First-principles data

Ti4SnTe8 (F-43m)
functional: r²SCAN+rVV10
ρ: 5.94 g/cm3

NbV3O10 (niobium vanadium oxide) (P-4m2)
functional: r²SCAN+rVV10
ρ: 3.75 g/cm3

W2MoTe6 (tungsten molybdenum telluride) (P3m1)
functional: r²SCAN+rVV10
ρ: 8.54 g/cm3

SrIr3 intermetallic (R-3m)
functional: r²SCAN
ρ: 14.8 g/cm3

Pb3V4O3F19 (Cc)
functional: r²SCAN+U
ρ: 5.08 g/cm3

NiO2 (nickel oxide) (R-3m)
functional: r²SCAN+U+rVV10
remark: elastically unstable
ρ: 4.73 g/cm3

ordered Sr0.75Ca0.25TiO3 (C2)
functional: r²SCAN
ρ: 4.85 g/cm3

RbCrF5 (rubidium chromium fluoride) (Pmc21)
functional: r²SCAN+U
ρ: 3.59 g/cm3

LuTaO4 (lutetium tantalum oxide) (P21/c)
functional: r²SCAN
remark: elastically unstable
ρ: 9.60 g/cm3
experiment: LuTaO4 (phase not stated): density 9.75 g/cm³

Au2ZnSn intermetallic (Pmmn)
functional: r²SCAN
remark: elastically unstable
ρ: 11.9 g/cm3

W3Se4S2 (P-6m2)
functional: r²SCAN+rVV10
ρ: 8.44 g/cm3

PtTe5 (platinum telluride) (C2/m)
functional: r²SCAN+rVV10
remark: elastically unstable
ρ: 8.01 g/cm3